Task: estimate the rev-vdW-DF2//r2SCAN+rVV10 result for AlMe3 adsorbed on amorphous Si2N2O with 1.7 NH2, 3.4 OH and 3.4 NH per nm² (molecular adsorption, coverage 0.85 nm⁻²) (remark: not checked against measurements; one small patch, and a learned potential made the glass; counts from the monomer, though the vapour can be largely dimers; the surface is metastable, as it has a lower form).
Answer: adsorption energy (negative if bound) -1.23 eV